When Sr2NiAg in P63/mmc (on the lattice of Sr2NiCu) is calculated with r2SCAN meta-GGA, the mean NN distance is 2.808 Å and the mean Ag-site bond distance (CN = 3) is 2.422 Å.
When cubic MgScPdNi in F-43m is calculated with HSE06 hybrid DFT, the volume per atom is 16.0 Å3/atom.
When tetragonal Ca4AsSe2Cl in I4/mmm is calculated with GGA-PBEsol (remark: without LO-TO splitting), the ω_max(Γ) is 218 cm^-1.
We ran GGA-PBEsol on HfAu4Cd in C2/m and found that its mean Cd-site bond distance (CN = 10) is 2.911 Å.
When tetragonal FeBiO4 in I4_1/a (at a pressure of 3 GPa) is calculated with DFT-LDA, the density of states within about 0.4 eV of the Fermi energy is 0.317 states/eV per atom, the spin polarization near EF is 73.75 % and the highest spin moment of any atom is 2.596 Bohr magnetons.
We ran r2SCAN meta-GGA on orthorhombic ordered Mn2FeAl0.5Ga0.5 in Pmmm (remark: doubtful: the average over energy may be far from the value at the Fermi level itself, and can even change the other way) and found that its density of states within about 0.2 eV of the Fermi energy is 0.565 states/eV per atom.
We ran GGA-PBEsol on monoclinic In3AsSb2 in Cm and found that its density ρ is 7.346 g/cm3, its mean NN distance is 2.872 Å, its unit-cell edge length a is 6.455 Å, its b is 5.730 Å, its lattice parameter c is 8.344 Å and its ∠(a, c) of the conventional cell is 103.8 °.
When orthorhombic Nb2PtPd3 in Pmm2 (-1.5% isotropic strain within the (100) plane) is calculated with GGA-PBEsol, the density of states within about 0.2 eV of the Fermi energy is 0.622 states/eV per atom, the energy relative to the unstrained structure is 8.972 meV per atom and the half-trace of the in-plane stress tensor (compression negative) is -6.139 GPa.
We ran MACE-MPA-0 (machine-learned potential) on CdSbSe2Cl in C2/m (on the lattice of CdSbS2Cl) and found that its B0 is 41 GPa.
We ran optPBE-vdW on rhombohedral BaCa2Cu2Si2 in R-3m (using the BaCa2Cu2Ga2 cell parameters) and found that its computed energy band gap is 0.00 eV.
When monoclinic Nb2Pd7 in C2/m is calculated with PET-OMat-S (machine-learned potential), the B0 is 176 GPa.
When Sn2TiO4 in P42/mbc (-1.5% uniaxial strain along [110]) is calculated with GGA-PBEsol, the hole eff. mass (directional harmonic avg.) is 0.741 m_0, the energy relative to the unstrained structure is 1.392 meV per atom and the uniaxial tensile stress (negative in compression) is -1.718 GPa.